DFT results

The Hg(Ag) defect in NaAg3TiTe4 (space group P-43m) (1/12 substitution) was studied in HSE06, where its substitution energy equals 0.69 eV. Sb substituting for Pb in MgPbSn2Te4 (space group P2/m) (1 in 4) was studied in r2SCAN, where its substitution energy equals 1.30 eV. Within PET-OMAD-S (machine-learned potential), the N(Se) defect (site 3 of 5) in NbW3Se5Te3 (space group P3m1) (1/15 substitution) (remark: doubtful: it includes the strain energy of another functional's geometry) is found to have a substitution energy of 1.05 eV. The Si(B) defect (next to 4 N) in B5N3P2 (space group Imm2) (1/35 substitution) was studied in PBEsol, where its substitution energy equals 1.43 eV. Within PBEsol, the Al(Sn) defect in AuSnAs (space group P3m1) (1/9 substitution) (remark: doubtful) is found to have a substitution energy of -0.01 eV. Within PET-MAD-S 1.6 (machine-learned potential), the Hg(Ag) defect in Ag2SnSSe2 (space group Cm) (1/12 substitution) is found to have a substitution energy of 0.06 eV. The Cd(Ir) defect in IrSn (space group P-3m1) (1/18 substitution) was studied in MS-PBEl (remark: doubtful: it includes the strain energy of another functional's geometry), where its substitution energy equals 0.39 eV. Within MACE-MPA-0 (machine-learned potential), the Nb(Ti) defect in half-Heusler TiPtGe (1/8 substitution) is found to have a substitution energy of 1.40 eV. Within LDA, the Sb(Ta) defect in TaCl4 (space group C2/m) (1/12 substitution) (remark: doubtful: it includes the strain energy of another functional's geometry) is found to have a substitution energy of 3.23 eV. Within r²SCAN+D3(BJ), the Sb(P) defect in Ca4PBr5 (space group C2/m) (1/4 substitution) is found to have a substitution energy of 1.01 eV. The Li(Si) defect in Ir3Si (space group I4/mcm) (1/8 substitution) was studied in SevenNet-0 (machine-learned potential), where its substitution energy equals 0.80 eV. The N(O) defect (5-fold site) in Sr2ZnTeO6 (space group C2/m) (1/24 substitution) was studied in PBEsol, where its substitution energy equals 5.05 eV.